{"compound": "HgZnPI", "space_group": "Pmm2", "system": "ε_biax = +2% in the (001) plane, all other strains zero", "method": "HSE06@PBE", "computed minimum direct band gap [eV]": 1.996}
{"compound": "beta-cesium lead iodide", "system": "(001) plane strained biaxially by -3%", "method": "B3LYP", "computed minimum direct band gap [eV]": 2.199}
{"compound": "SnGeO2", "space_group": "P4/nmm", "method": "rVV10", "volume [Å^3/atom]": 16.9}
{"compound": "CdCl2 (cadmium chloride)", "space_group": "R-3m", "method": "PBE+D3(BJ)", "unit-cell edge length a [angstrom]": 3.858, "c lattice constant [angstrom]": 17.46, "density [g/cc]": 4.057, "average nearest-neighbor distance ⟨d_NN⟩ [angstrom]": 2.655, "smallest first-neighbour distance of cadmium [angstrom]": 2.655, "longest Cd–X distance (X = first-shell neighbor) [angstrom]": 2.655, "experiment": "a = 3.854, c = 17.46 Å (hexagonal), density = 4.08 g/cm³"}
{"compound": "SbVSe4", "system": "2D sheet, uniaxially strained in-plane by -0.8%, normal to a shortest lattice vector", "method": "PBEsol", "transverse in-plane strain ε_trans [%]": 0.810}
{"compound": "Na2Co2C3O9", "space_group": "Amm2", "method": "PBE+U", "ΔE_f [eV per atom]": -1.76}
{"compound": "SbAlSeTe2", "system": "sheet", "method": "HSE06", "computed minimum direct band gap [eV]": 1.649}
{"compound": "LiMg14BiO16", "space_group": "P4/mmm", "system": "(001) plane strained biaxially by +1%", "method": "PBEsol", "volume [Å^3/atom]": 10.1}